Ge–Ge bond cleavage in GeH(GeH3)(OH)-GeH3 (Ge cluster model) by H2O, assisted by H3PO4, in aqueous solution, 3 further explicit waters, etchant at 1 mol/L, direct path with no adduct
functional: B3LYP-D4/C-PCM
remark: this method missed its lab check; ωB97M-V's barriers for Ge and SiGe are far above those from measured etch rates
ΔG(lower → upper point) at T = 25 °C using the barrier-determining pair from ωB97M-V: 147.5 kJ mol⁻¹

the aqueous cleavage of the Si-N bond of Si(SiH3)2(NH2)-NHSiH3 (a cluster model of silicon-rich nitride) by F⁻, 3 further explicit waters, etchant at 1 mol/L, associative path
functional: B3LYP-D4/C-PCM
remark: this method missed its lab check; rough, as its top isn't a saddle; ωB97M-V's Si-N barriers are far below those from measured etch rates
ΔG(lower → upper point) at T = 25 °C using the barrier-determining pair from ωB97M-V: 90.8 kJ mol⁻¹

Si-O bond rupture in the Si(CF3)(OH)2-OSiH3 model cluster by HF2⁻(aq), representing a low-k film or a silane monolayer, 3 further explicit waters, etchant at 1 mol/L, associative path
functional: B3LYP-D4/C-PCM
remark: this method missed its lab check
ΔG(lower → upper point) at T = 25 °C using the barrier-determining pair from ωB97M-V: 29.2 kJ mol⁻¹

the aqueous cleavage of the Ge-O bond of Ge(OH)3-OGe(OH)3 (a cluster model of GeO2) by HF2⁻, no further explicit waters, etchant at 1 mol/L, associative path
functional: B3LYP-D4/C-PCM
remark: this method missed its lab check; the vibrations don't confirm a saddle; with so few waters the barrier may be far off
ΔG(lower → upper point) at T = 25 °C using the barrier-determining pair from ωB97M-V: 32.7 kJ mol⁻¹